gaseous SiCpH2⁻, singlet, anion of: (cyclopentadienyl)dihydridosilicon / ωB97X-D3(BJ) / minimum Si–C distance between central atom and ligand: 2.071 Å / longest Si–C distance from the central atom to a ligand: 3.575 Å / distance from central Si to ligand H: 1.547 Å / θ(Cp-Si-H): 109 ° / angle subtended at Si by two H atoms: 93 °